Simulation summary

With r2SCAN, we obtain for the (010) surface of LiGaSe2 (Pna21) a valence band maximum below the vacuum level of 6.31 eV.
Calculations on the TlRb₂CsAt₄(011̄8) surface (R3̄m) with r2SCAN+rVV10 yield a valence band maximum below the vacuum level of 5.26 eV.
Calculations on the MoLaN₃(112̄0) surface (R3c) with r2SCAN yield a valence band maximum below the vacuum level of 5.40 eV.
Calculations on the (010) surface of C24H20O2N8S16 (P-1) with r2SCAN+rVV10 yield a valence band maximum below the vacuum level of 4.15 eV.